α-cristobalite SiO2(101) with 4.9 single silanols per nm², reaction Sn-O-H* + Sn(NMe2)4 → Sn-O-Sn(NMe2)3* + HNMe2 (next cycle's ligand exchange; following O-H* + SnCl4 → O-SnCl3* + HCl and then O-SnCl3* + H2O → O-SnCl2(OH)* + HCl and then O-SnCl2(OH)* + H2O → O-SnCl(OH)2* + HCl and then O-SnCl(OH)2* + H2O → O-Sn(OH)3* + HCl; the grafted Sn is bonded to one O and one OH of the surface), 1.63 nm² cell; transition-state theory on r2SCAN+rVV10 (remark: this method missed its lab check on barriers; a barrierless path may exist; the products lie above the transition state; the starting surface has a lower form); common logarithm of the rate coefficient in s⁻¹ for reaction from the adsorbed state at T = 100 °C 10.7; common logarithm of the rate coefficient in s⁻¹ for reaction from the adsorbed state at T = 200 °C 11.3; common logarithm of the rate coefficient in s⁻¹ for reaction from the adsorbed state at T = 300 °C 11.6; common logarithm of the rate coefficient in s⁻¹ for reaction from the adsorbed state at T = 400 °C 11.9